Simulation summary

Calculations on manganese arsenide (F4̄3m) with DFT-PBEsol yield a formation energy from the elements of 0.34 eV per atom. In experiments on MnAs (P63/mmc), the formation enthalpy is -13.7 kcal/mol (298 K).

With DFT-PBEsol, we obtain for SnHfSr₂O₆ (Fm3̄m) (under 3 GPa) a cell volume per atom of 13.3 Å³/atom.

Calculations on InS (Pnnm) with DFT-PBE yield a harmonic average of the effective mass of holes over crystal directions of 0.672 mₑ.

With HSE06@PBE, we obtain for Ga₃PO₇ (R3m) (+3% (0001) biaxial strain) a calculated minimum direct energy gap of 4.507 eV.

With DFT-PBE, we obtain for Ni₂BaAsSb (I4mm) (ε_[001] = +4.5%, uniaxial) a D(E) averaged from about 0.2 eV below to about 0.2 eV above E_F of 0.735 states/eV per atom, a strain energy E_s of 4.989 meV/atom and a uniaxial stress (tension positive) of 1.445 GPa.

Calculations on ZnAg₃ (Pm3̄m) (cell parameters taken from Pt₃Zn) with rev-vdW-DF2 yield a lowest optical-branch frequency at the BZ center (negative for an imaginary mode) of 127.0 cm-1.

With HSE06@PBE, we obtain for a sheet of Ga₂In₂SSe₃ (biaxially strained in plane by -1.5%) a calculated minimum direct energy gap of 2.771 eV.

Calculations on chalcopyrite cadmium tin phosphide with MACE-MPA-0 (machine-learned potential) yield a lowest optical-branch frequency at the BZ center (negative for an imaginary mode) of 52.41 cm-1.